{"compound": "Fe7Ti2", "space_group": "Fmmm, No. 69", "method": "PET-OMat-S (machine-learned potential)", "lowest zone-center optical phonon frequency (negative if imaginary) [1/cm]": 81.88}
{"compound": "BiGaHf2Pd2", "space_group": "P-4m2, No. 115", "method": "PBEsol", "single-crystal elastic constant C33 [GPa]": 190.9, "single-crystal elastic constant C44 [GPa]": 60.93, "ν (Hill average)": 0.321, "longitudinal wave speed cL in a polycrystal [km s⁻¹]": 4.192, "speed of sound (shear waves, polycrystal) [km s⁻¹]": 2.154, "Debye temperature from elastic constants [K]": 263.5}
{"compound": "CoGa5LaNi", "space_group": "C2/c, No. 15", "method": "r²SCAN+rVV10", "mean density of states in a window of roughly ±0.4 eV centred on EF [states/eV per atom]": 0.389}
{"compound": "CsNa2SbSe4", "space_group": "I-42m, No. 121", "system": "+0.8% uniaxial strain along [100]", "method": "r2SCAN", "mean atomic volume [A^3/atom]": 33.9}